Simulation summary

[Hg(HSO$_4$)(H$_2$O)$_5$]⁺ cation in water, octahedral, singlet, ligand bound by 1 sulfuryl O, protonated at sulfuryl O; ligand, in any protonation state: sulfate by ωB97M-V/SMD//B3LYP-D4 with no outer waters → HOMO eigenvalue -10.580 eV, orbital energy of the possibly diffuse LUMO -0.405 eV, Gibbs energy of solvation in a continuum solvent -517.6 kJ/mol, dipole moment about the center of mass 23.38 D